Calculated properties

According to r2SCAN+rVV10, an S atom (bonded to 6 F) of intact adsorbed SF6 on bare (0001) face of beta-Si<sub>3</sub>N<sub>4</sub> (adsorption density 0.67 nm⁻²) (remark: the surface is metastable, as it has a lower form; at best metastable, as a reacted form is lower) has a shortest S–F bond length of 1.55 Å, a S-F bond length (max) of 1.72 Å and a height above the topmost non-hydrogen atom of the adsorbate-free surface of 2.7 Å.